Formula & Space group & Case & experiment & Method & Result \\
\hline
Sm3TaO7 & Amm2 & - & - & DFT (PBEsol) & E$_{form}$ -3.40 eV/atom \\
CsRbAu & #63 & - & - & DFT (PBEsol) & volume 50.6 Å³/atom \\
Cd$_2$SiO$_4$ & #139 & - & - & hybrid DFT (HSE06) & calculated bandgap energy 2.39 eV \\
HfBCl & #164 & - & - & DFT (r2SCAN) & E$_{form}$ -1.44 eV/atom \\
LiPtO$_2$ & #12 & - & - & DFT (r2SCAN) & net spin moment 0.00 μ_B/atom \\
SD-Li$_2$PO$_2$N & - & - & - & r2SCAN+rVV10 & total (electronic + ionic) dielectric constant 6.2 \\
stannite Cu$_2$ZnSiTe$_4$ & #121 & - & band gap 1.47 eV (stannite, 300 K, direct) & DFT (r2SCAN) & lowest direct bandgap of the r²SCAN bands used as model input 0.61 eV \\
PdTe5 & P-3m1 & wavelength: 532, thickness: 10 & - & PBEsol, from the optical spectrum & plasma frequency of the conduction electrons 5.04 eV \\
BaRuP & #129 & - & - & r2SCAN+rVV10 & volume 26.9 Å³/atom \\
KScPb & #216 & - & - & DFT (r2SCAN) & calculated smallest direct gap 0.72 eV \\
Nb$_3$TeCl$_7$ & #164 & - & - & r2SCAN+rVV10 & density ρ 4.18 g/cm3; energy relative to the most stable decomposition products -39 meV per atom; cohesive energy 4.46 eV/atom \\
KNbMoO$_6$ & #31 & - & - & DFT (r2SCAN) & calculated smallest direct gap 1.54 eV \\